Computed values

crystal & case & functional & remark & domain-wall motion barrier without the defect, for the same wall area [eV] \\
\hline
La substituting for Hf at the 180° domain wall on (010) in ferroelectric orthorhombic (Pca2_1) HfO$_{2}$ & tetragonal order reversed and polar layers in registry across the DW (local Pbca structure), defect charge -1, site (0, 0, 0) of the nonpolar reference cell, 1 defect/53 Å² of DW, DW propagation by O displacement across the cation plane & PBEsol on r2SCAN+rVV10 geometries & not checked against measurements & 0.806 \\
Y_Hf point defect in Pca21-HfO$_{2}$, located at the 90° domain wall (head-to-tail configuration, wall plane (011)) & b↔c twin, twin operation (a,c,b), charge state -1, defect at (0.5, 0.5, 0) in the nonpolar parent cell, wall area 74 Å² per defect, O atoms remain in their cation tetrahedra during wall motion & PBEsol on r2SCAN+rVV10 geometries & not checked against measurements & 0.079 \\
La_Hf–V_O complex at the 180° (010) domain wall in orthorhombic Pca2_1 Hf$_{0.5}$Zr$_{0.5}$O$_{2}$ & wall migration path with O inside its original cation tetrahedron, cation layers stacked alternately along c, same tetragonal pattern and aligned polar layers across the wall, defect (q = +1) on nonpolar parent sites (0, 0, 0) and (0.25, -0.25, 0.25), O site of coordination number 3, one defect for every 53 Å² of wall & r2SCAN+rVV10 & not checked against measurements & 0.141 \\
a vacancy of O at the 180° domain wall on (100) in polar orthorhombic (Pca21) HfO2 & with the tetragonal pattern reversed and the polar layers in register, charge +2, defect at (0.25, 0.25, 0.25) of the non-polar parent's cell, 4-fold O site, one defect per 51 Å² of wall, wall moving with oxygen crossing the cation plane & r2SCAN on r2SCAN+rVV10 geometries & not checked against measurements & 0.090 \\